[HSE06] InLa7 (Fm-3m, no. 225): density of states within about 0.4 eV of the Fermi energy = 1.194 states/eV per atom